Simulation summary

Crystal & Symmetry & Method & Remark & Energy of formation [eV per atom] \\
\hline
tetragonal Ti5Mo4Fe & P4/mmm & MS-PBEl & doubtful: it includes the strain energy of another functional's geometry & -0.07 \\